First-principles data

GaAl3As2Sb2 (space group P3m1), +1.12% shear strain between [0001] and [11-20] by PBEsol (remark: without LO-TO splitting) -> top zone-centre optical mode 353 cm⁻¹
SrPbCdO₂Br₂ (space group #8) by SevenNet-l3i5 (machine-learned potential) (remark: without LO-TO splitting) -> top zone-centre optical mode 481 cm⁻¹
SrNiSeO6 (space group P312), on the lattice of SrNiTeO6 by LDA (remark: without LO-TO splitting) -> top zone-centre optical mode 682 cm⁻¹
Ta2Nb2CN (space group P-3m1) by PBEsol (remark: without LO-TO splitting) -> top zone-centre optical mode 662 cm⁻¹
Zn2Ga3AlO8 (space group R-3m), -3% biaxial strain in the (0001) plane by r²SCAN (remark: without LO-TO splitting) -> top zone-centre optical mode 767 cm⁻¹
HfTiWPd (space group P4mm) by PBEsol (remark: without LO-TO splitting) -> top zone-centre optical mode 276 cm⁻¹
BiSb₃S₂Te₄ (space group #160) by rVV10 (remark: without LO-TO splitting) -> top zone-centre optical mode 205 cm⁻¹
WC-type tantalum nitride, +0.75% biaxial strain in the (10-10) plane by PBEsol (remark: without LO-TO splitting) -> top zone-centre optical mode 537 cm⁻¹
Cs₂GeCl₅Br (space group #107), -0.8% uniaxial strain along [110] by HSE06 (remark: without LO-TO splitting) -> top zone-centre optical mode 306 cm⁻¹
scandium aluminum nitride Sc₅AlN₆ (space group #47) by PBEsol (remark: without LO-TO splitting) -> top zone-centre optical mode 688 cm⁻¹
CdMgSSe (space group #160), +1.5% biaxial strain in the (0001) plane, other dimensions held by PBEsol (remark: without LO-TO splitting) -> top zone-centre optical mode 345 cm⁻¹
ordered Sn₀.₇₅Ge₀.₂₅O₂ (space group #115), at 2.5 GPa by r²SCAN (remark: without LO-TO splitting) -> top zone-centre optical mode 809 cm⁻¹
yttrium gold silicide YAu₂Si₂ (space group #139), +6.75% shear strain between [110] and [001] by HSE06 (remark: without LO-TO splitting) -> top zone-centre optical mode 494 cm⁻¹
intermetallic ZrRh₂Ni (space group #123) by r²SCAN (remark: without LO-TO splitting) -> top zone-centre optical mode 230 cm⁻¹
intermetallic MgYCuGa (space group #216) by HSE06 (remark: without LO-TO splitting) -> top zone-centre optical mode 225 cm⁻¹
ScBr2I (space group C2/m), on the lattice of TlBr2I by rev-vdW-DF2 (remark: without LO-TO splitting) -> top zone-centre optical mode 152 cm⁻¹